At the PBEsol level, CuAlTe2 (space group R3m) shows an enthalpy of formation of -0.2 eV atom⁻¹.